Calculations on Cu₃AsS₂Se₂ [#5] with PBEsol yield a density of states within about 0.2 eV of the Fermi level of 0.275 states/eV per atom. Calculations on MgTa₂Sn [#123] (with the lattice vectors of MgZr₂Sn) with PBEsol yield a density of states within about 0.2 eV of the Fermi level of 0.504 states/eV per atom, a mean Fermi velocity of 4.218 10⁵ m/s, a Drude plasma energy (mean over directions) of 4.098 eV, a Drude plasma energy (in the basal plane) of 3.709 eV, a Drude plasma energy (along c) of 4.782 eV and a resistivity times mean free path, ρλ (mean over directions) of 17.47 10⁻¹⁶ Ω m². Calculations on Heusler TaRu₂Al [#225] with PBEsol yield a density of states within about 0.2 eV of the Fermi level of 0.036 states/eV per atom. With WC, we obtain for SrHfPd2 [P4/mmm] a density of states within about 0.2 eV of the Fermi level of 0.603 states/eV per atom and a mean Fermi velocity of 4.366 10⁵ m/s.